Calculations on monoclinic hafnium selenite in P2₁/c with HSE06 hybrid DFT yield a calculated band gap of 5.69 eV.

With r2SCAN meta-GGA, we obtain for monoclinic SmCoC₂ in Cc a states at the Fermi level per eV per atom of its element (Sm 5d) of 0.14, a states at the Fermi level per eV per atom of its element (Co 3d) of 0.35 and a states at the Fermi level per eV per atom of its element (C 2p) of 0.060.

Calculations on Li4SBr2 in P4122 with r²SCAN+SOC yield a r2SCAN gap with the coupling of 3.66 eV.

Calculations on VGe in Cmcm with r2SCAN meta-GGA yield a plasma frequency of 2.13 eV, a rms Fermi velocity of 2.58 ×10⁵ m/s, a resistivity times mean free path of 29.2 ×10⁻¹⁶ Ω m², a lowest plasma frequency of 0.99 eV, a highest plasma frequency of 3.20 eV and a resistivity times mean free path along best axis of 13.1 ×10⁻¹⁶ Ω m².

With r2SCAN meta-GGA, we obtain for cubic Mn₃Ni₉Ga₃Al in Pm3̄m a plasma frequency of 5.14 eV, a rms Fermi velocity of 4.26 ×10⁵ m/s, a resistivity times mean free path of 11.0 ×10⁻¹⁶ Ω m² and a spin polarisation of current of 74 %.

With r²SCAN+rVV10, we obtain for SrH2Cl2 in C2/m a mean Bader charge (Sr) of 1.64 e, a mean Bader charge (H) of -0.01 e and a mean Bader charge (Cl) of -0.81 e.

With r2SCAN meta-GGA, we obtain for tetragonal BaSrIr₂N₂ in P4̄m2 an interband ε2 (0.5 eV) of 17, an interband ε2 (0.75 eV) of 9.7, an interband ε2 (1 eV) of 7.8, an interband ε2 (1.25 eV) of 10, an interband ε2 (1.5 eV) of 10 and an interband ε2 (2 eV) of 4.0.

With r²SCAN+rVV10, we obtain for monoclinic Y₃PTe₂ in C2/m a permittivity at 633 nm (ε1) of 2.6 and a permittivity at 633 nm (ε2) of 4.3.